Simulation summary

DFT-HSE06 predicts that a neutral Te vacancy (site 1 of 4) in W2MoSe2Te4 (P3m1) (36-atom cell) has a theoretical max. energy gap near E<sub>F</sub> of 0.572 eV and a theoretical gap between the highest occupied and lowest unoccupied levels of 0.572 eV.
r2SCAN+D3(BJ) gives Mg<sub>2</sub>BiVO<sub>6</sub> (Cmcm) a theoretical max. energy gap near E<sub>F</sub> of 3.725 eV and a theoretical gap between the highest occupied and lowest unoccupied levels of 3.725 eV.
r2SCAN+rVV10 gives a Br-on-S substitution (Br<sub>S</sub>) (site 2 of 2) in Tl<sub>3</sub>BS<sub>3</sub> (P2<sub>1</sub>/m) (site fraction 1/12) a theoretical max. energy gap near E<sub>F</sub> of 1.185 eV and a theoretical gap between the highest occupied and lowest unoccupied levels of 0.000 eV.
DFT-HSE06 predicts that a neutral O interstitial in RaMn2O3 (C2/m) (36-atom cell) has a theoretical max. energy gap near E<sub>F</sub> of 2.252 eV, a theoretical gap between the highest occupied and lowest unoccupied levels of 2.252 eV, a net μ<sub>spin</sub> per cell of 0.000 μ_B and a largest single-site spin moment (m<sub>max</sub>) of 4.287 μ_B.